formula & space group & theory & remark & result \\
\hline
AuLaNi & P2₁/c, no. 14 & r²SCAN & - & electric field gradient Vzz at La -6.69 ×10²¹ V/m²; quadrupole asymmetry parameter for lanthanum 0.27; absolute value of the nuclear quadrupole coupling constant of lanthanum 33.3 MHz; highest NQR transition frequency for La 7.08 MHz; electric field gradient Vzz at Ni 5.77 ×10²¹ V/m²; quadrupole asymmetry parameter for nickel 0.49 \\
CdZrBr6 & P-31c & r²SCAN+SOC & - & valence-band spin-splitting energy 0.00 meV; spin-splitting parameter α of the valence band 0.00 eV Å; conduction band spin-splitting energy 0.00 meV; SOC-induced spin-splitting parameter α (conduction band) 0.00 eV Å \\
Co₂Pt₃Zn & P4/mmm, no. 123 & r²SCAN & - & 3d orbital population per Co atom (occupied states) 7.6; mean energy of the filled cobalt 3d states measured from the Fermi level -2.75 eV; 5d orbital population per Pt atom (occupied states) 9.1; mean energy of the filled platinum 5d states measured from the Fermi level -3.64 eV; 3d orbital population per Zn atom (occupied states) 10; mean energy of the filled zinc 3d states measured from the Fermi level -7.50 eV \\
BaCoCrP₂ & I4̄m2, no. 119 & r²SCAN & - & R(450 nm) 35 %; R(550 nm) 39 %; R(633 nm) 41 %; R(650 nm) 40 % \\
O₁₂Ru₂Tm₅ & C2/m, no. 12 & r²SCAN & - & mh* along c 12 m0; mh* (∥ b) 16 m0 \\
Al₂IrRh & P4/mmm, no. 123 & r²SCAN & - & DOS at the Fermi level 0.26 per eV per atom \\
Br₈Tl₂V₃ & C2/m, no. 12 & r²SCAN+U+rVV10 shifted to the HSE06 gap & - & refractive index at 589 nm for light polarized along b 2.00; refractive index for 589 nm light polarised parallel to the c-axis 2.01; refractive index at 589 nm normal to the bc plane 2.08 \\
Al₂Cu₄Mg₃ & C2/m, no. 12 & r²SCAN & - & 3d orbital population per Cu atom (occupied states) 9.8; mean energy of the filled copper 3d states measured from the Fermi level -3.55 eV; 3p orbital population per Al atom (occupied states) 3.2; mean energy of the filled aluminum 3p states measured from the Fermi level -3.48 eV \\
MoN₄Sr₃ & C2/c, no. 15 & r²SCAN & - & average Bader volume of Sr 19.0 Å^3; average Bader volume of Mo 12.1 Å^3; average Bader volume of N 20.3 Å^3 \\
Mn₂NiZn & P4mm, no. 99 & r²SCAN & - & absorption cross section per unit volume of a small sphere in water from 400 to 700 nm 11 μm²/μm³; absorption cross section per unit volume of a small sphere in water from 700 to 1350 nm 5.7 μm²/μm³ \\
CuSe₈Zr₄ & F4̄3m, no. 216 & r²SCAN & - & R(450 nm) 30 %; R(550 nm) 37 %; R(633 nm) 43 %; R(650 nm) 43 % \\
C₉H₆IN & P2₁/c, no. 14 & r²SCAN+rVV10 & - & shortest C–H bond length 1.08 Å; shortest C–N bond length 1.31 Å; first-neighbor distance r(C–C) 1.37 Å; shortest C–I bond length 2.11 Å \\
Ti2Mn & Cmcm & r²SCAN & - & shortest Ti–Mn bond length 2.44 Å \\
KYP2S7 & P21/c & r²SCAN & - & 3p orbital population per K atom (occupied states) 6.0; DOS-weighted average of E − E_VBM over occupied K 3p states -12.88 eV; 4d orbital population per Y atom (occupied states) 1.7; 3p orbital population per P atom (occupied states) 2.8; 3p orbital population per S atom (occupied states) 4.6; DOS-weighted average of E − E_VBM over occupied S 3p states -2.12 eV \\
AlCdI₄ & P1̄, no. 2 & r²SCAN+rVV10 & - & shortest Al–I bond length 2.49 Å; first-neighbor distance r(Cd–Cd) 2.67 Å \\
KHC₄O₄Cl₂ & P1, no. 1 & r²SCAN & - & shortest H–O bond length 1.06 Å; shortest C–O bond length 1.22 Å; first-neighbor distance r(C–C) 1.34 Å; shortest C–Cl bond length 1.71 Å; shortest K–O bond length 2.70 Å \\
Ag₃S₈SnY₃ & R3̄m, no. 166 & r²SCAN & - & 3p orbital population per S atom (occupied states) 4.8; DOS-weighted average of E − E_VBM over occupied S 3p states -2.66 eV \\
Au3InGaSn & P21/m & r²SCAN & - & average Au Bader charge -0.72 e; average In Bader charge 0.75 e; average Ga Bader charge 0.69 e; average Sn Bader charge 0.73 e \\
AlIrRuY₂ & Imm2, no. 44 & r²SCAN & - & wavelength at the reflectance minimum 520 nm; dip reflectivity R_dip 44 % \\
CsK₃O₅Sb₂ & Cm, no. 8 & r²SCAN & - & formation energy per atom -1.6 eV/atom \\
TlSc2I6 & C2/m & r²SCAN+rVV10 & - & mh* (∥ b) 3.9 m0; m*h (5° off [101̄]) 8.0 m0 \\
IrMg₇Pt₂ & P3m1, no. 156 & r²SCAN & - & ρλ product along the least favorable axis 24.5 ×10⁻¹⁶ Ω m² \\
GeIn₂MgN₄ & I4̄2m, no. 121 & r²SCAN shifted to the HSE06 gap & - & calculated excess of the optical onset over the energy gap 0.02 eV; direct absorption edge (α = 10 μm⁻¹) 2.98 eV; optical absorption coefficient for vertical transitions at a wavelength of 589 nm 2.6 per μm; theoretical maximum power conversion efficiency of a 0.5 μm thick solar cell from direct absorption 22.7 % \\
C₁₅H₁₈N₂O₂ & P1, no. 1 & r²SCAN+SOC & - & valence-band spin-splitting energy 0.00 meV; conduction band spin-splitting energy 0.00 meV \\
TaSBr & F-43m & r²SCAN & - & electron effective mass m* 2.60 m0 \\
Cr₂Te₃ & P3̄1c, no. 163 & r²SCAN & metallic, and in good metals electrons carry most of the heat & ratio of bulk modulus to shear modulus 1.54; longitudinal acoustic velocity 3.64 km/s; transverse sound velocity 2.14 km/s; Debye sound velocity vD 2.37 km/s; Debye temperature θD 239 K; theoretical minimum κL 0.51 W/(m K) \\
Ba2CuTaO6 & Fm-3m & r²SCAN & - & maximum sphere-projected spin moment 0.98 Bohr magnetons \\
Au₄Sc₃Zn₂ & C2/m, no. 12 & r²SCAN & - & real part ε1 of the complex permittivity for 633 nm light -0.92; imaginary permittivity ε″ at 633 nm 16 \\
KSe₅Sr₂U & Immm, no. 71 & r²SCAN+rVV10 & - & atomic volume 33 Å³ per atom \\
FrLiMoO4 & F-43m & r²SCAN+U & - & 4d orbital population per Mo atom (occupied states) 3.4; DOS-weighted average of E − E_VBM over occupied Mo 4d states -3.06 eV; 2p orbital population per O atom (occupied states) 4.9; DOS-weighted average of E − E_VBM over occupied O 2p states -1.42 eV \\
PtTe5 & P2/m & r²SCAN+rVV10 & - & perceptual lightness L* 86; a* value 2; CIELAB b* (+ yellow, − blue) 1; metric chroma C*ab 2 \\
Pb₂PtRb & Cmcm, no. 63 & r²SCAN & - & 4p orbital population per Rb atom (occupied states) 6.0; mean energy of the filled rubidium 4p states measured from the Fermi level -12.27 eV; 5d orbital population per Pt atom (occupied states) 9.1; mean energy of the filled platinum 5d states measured from the Fermi level -2.77 eV; 6s orbital population per Pb atom (occupied states) 1.7; mean energy of the filled lead 6s states measured from the Fermi level -8.33 eV \\